First-principles data

## NbTaW [Amm2]
DFT (r2SCAN) results
E_form: 0.0 eV atom⁻¹

## ordered Ta0.5Nb0.5Mo4 [P-1]
DFT-PBEsol results
E_form: -0.1 eV atom⁻¹

## CGe5Sn2 [R3m]
DFT-PBEsol results
E_form: 0.4 eV atom⁻¹

## TiPdAl [P63/mmc]
DFT (r2SCAN) results
E_form: -0.7 eV atom⁻¹

## AuNa2O2Rb [Pnnm]
DFT (r2SCAN) results
E_form: -1.2 eV atom⁻¹

## CuC2NH2Br [P-1]
rVV10 results
E_form: -0.2 eV atom⁻¹

## Hg2AtBr3 [Cm]
PET-MAD-S 1.6+D3(BJ) (machine-learned potential) results
E_form: -0.6 eV atom⁻¹

## BiBr6KSr [P312]
DFT (r2SCAN) results
E_form: -1.7 eV atom⁻¹

## Al2Br8CdZn [P1]
optB88-vdW results
remark: doubtful: it includes the strain energy of another functional's geometry
E_form: -1.3 eV atom⁻¹

## Be2CdTe4Zn [P3m1]
r2SCAN+D3(BJ)-ATM results
E_form: -0.4 eV atom⁻¹

## BiF6K3 [R3]
vdW-DF-cx results
E_form: -2.9 eV atom⁻¹

## orthorhombic-I O2Zr [Pbca]
DFT-PBEsol results
E_form: -3.5 eV atom⁻¹
experiment: O2Zr (monoclinic, P21/c): formation enthalpy -259 kcal/mol (298 K)